DFT results

compound, symmetry, case, theory, magnetization M [μ_B/atom]
Fe₅Hf, F-43m, ε_biax = -2% in the (001) plane, r2SCAN, 1.94
Cr3Si, Fm-3m, -, optB86b-vdW, 0.22
Bi₂Cr₂Ra, I4/mmm, at 1 GPa, PBEsol, 0.00
PuNa₃O₄, Fmmm, ε_biax = +2.4% in the (001) plane, PBE0, 0.38